Compound	System	Method	Remark	s-orbital spin population in the atom's PAW sphere [electrons]	p-projected spin density integrated over the atomic PAW sphere [electrons]	d spin density integrated over the atom's PAW sphere [electrons]
amorphous InGaZnO4 (a-InGaZnO4)	Zn atom (neighbours O at 1.95, 1.98, 2.07 and 2.11 Å; H at 1.69 Å; nearest metal Zn at 2.72 Å; 1.69 Å from the defect) at interstitial H (charge 0; as H on metal; nearest metals Zn at 1.7 Å, Ga at 2.2 Å, Zn at 2.8 Å, Ga at 2.8 Å and Ga at 3.0 Å)	HSE06 on r2SCAN geometries	a learned potential made the glass; this form is never the stable one in HSE06	-0.013	0.018	0.066